Calculated properties

Q: What does PET-MAD-S 1.6 (machine-learned potential) give for In2AlSbAs2 (No. 44)?
A: The formation energy is -0.35 eV per atom.